Calculated properties

Y4AlCl5 (space group P-1), neutral Y vacancy (next to 2 Al and 4 Cl), 30-atom cell | DFT (LDA) | average DOS within approximately ±0.4 eV of the Fermi level 0.389 states/eV per atom
AlAu (space group P-6m2, #187), In replacing Al, 3.7% In-doped | MS-B86bl | average DOS within approximately ±0.4 eV of the Fermi level 0.298 states/eV per atom
AgAu2Ba8P (space group P2/m, #10), neutral Au-site vacancy, periodic cell with 24 atoms | optB88-vdW | average DOS within approximately ±0.4 eV of the Fermi level 1.002 states/eV per atom
In4N2AsSb (space group Pmm2, #25) | r²SCAN+SOC | average DOS within approximately ±0.4 eV of the Fermi level 0.188 states/eV per atom
Mn3GeC (space group R-3m, #166), Sb replacing Ge, 1-in-7 replacement | DFT-PBEsol | average DOS within approximately ±0.4 eV of the Fermi level 0.740 states/eV per atom | spin polarisation near the Fermi level -28.31 % | total spin moment per cell 18.79 μ_B | maximum atom-resolved spin moment 0.883 μ_B
CuMoZr2 (space group Fm-3m, #225), neutral Zr-site vacancy, periodic cell with 32 atoms | DFT-r2SCAN | average DOS within approximately ±0.4 eV of the Fermi level 0.718 states/eV per atom
CoZr2Sc (space group Pnma, #62) | DFT (LDA) | average DOS within approximately ±0.4 eV of the Fermi level 1.127 states/eV per atom
Hf3Se4Te2 (space group P3m1, #156) | rVV10 | average DOS within approximately ±0.4 eV of the Fermi level 0.201 states/eV per atom
PdPt2Sr4 (space group R-3m, #166) | DFT-PBEsol | average DOS within approximately ±0.4 eV of the Fermi level 0.315 states/eV per atom | Voigt–Reuss–Hill shear modulus 20.62 GPa | E_VRH 53.89 GPa | elastic stiffness coefficient c11 72.95 GPa | elastic stiffness coefficient c12 33.49 GPa | elastic stiffness coefficient c13 34.49 GPa
Sn3In5Au4 (space group Fmm2, #42) | TPSS | average DOS within approximately ±0.4 eV of the Fermi level 0.359 states/eV per atom
Cu6AgCo (space group P4/mmm, #123), neutral Co-site vacancy, periodic cell with 32 atoms | DFT-r2SCAN | average DOS within approximately ±0.4 eV of the Fermi level 0.353 states/eV per atom | spin polarisation near the Fermi level -16.57 % | total spin moment per cell 5.528 μ_B | maximum atom-resolved spin moment 1.903 μ_B
Zr5TiN6 (space group C2/m) | r²SCAN+SOC | average DOS within approximately ±0.4 eV of the Fermi level 0.376 states/eV per atom